Calculated properties

compound & symmetry & case & functional & remark & E_vac − E_F [eV] & observed \\
\hline
HfZrSe2Te2 & No. 10 & nanosheet, 2L & rVV10 & - & 5.09 & - \\
TiRh & No. 187 & (11-20) slab, film thickness 8.6 Å & PBEsol & - & 3.96 & - \\
stannic oxide (SnO2) & - & In_{Sn} in a sheet, 25% In substitution & PBE & - & 8.12 & - \\
PtNiSi2 & No. 31 & (100) slab, film thickness 3.5 Å & PBE & - & 4.67 & - \\
Zr4CN3 & C2/m & (010) surface, 6.5 Å film & PBEsol & - & 3.15 & - \\
ZrTa & No. 65 & (010) slab, film thickness 11.9 Å & r²SCAN+D3(BJ)-ATM+SOC & - & 3.95 & - \\
MnP-type nickel monosilicide & - & (001) slab, film thickness 5.6 Å & r²SCAN & - & 4.40 & NiSi (Pnma): work function = 4.82 eV \\
Ta3Ge4Si2 & C222 & (001) surface, 20.0 Å film & LDA & - & 4.61 & - \\
hafnium mononitride (HfN) & No. 194 & (10-10) slab, film thickness 5.4 Å & PBEsol & - & 3.87 & HfN (Fm-3m): work function = 3.7 eV \\
ordered Ta0.5Nb0.5P & No. 7 & (010) slab, film thickness 4.7 Å & HSE06 & - & 4.64 & - \\
FeB-type lanthanum monosilicide & No. 62 & (010) slab, film thickness 6.0 Å & r²SCAN & - & 2.96 & - \\
ReRu & R-3m & (11-20) surface, 9.5 Å film & PBEsol+SOC & - & 4.43 & - \\
Si2CGe & No. 31 & (110) slab, film thickness 9.2 Å & PBEsol & - & 4.35 & - \\
rock-salt scandium mononitride & - & (001) slab, film thickness 13.5 Å & PBEsol & - & 3.64 & - \\
copper(II) oxide (CuO) & No. 131 & (101) slab, film thickness 10.3 Å & PBEsol & - & 5.65 & CuO (C2/c): work function = 5.34 eV (photoelectric threshold of semiconductor, surface possibly not fully clean) \\
hexagonal vanadium disilicide & - & (0001) slab, film thickness 8.4 Å & r²SCAN & doubtful & 4.07 & VSi2 (P6222): work function = 3.2 eV (298 K) \\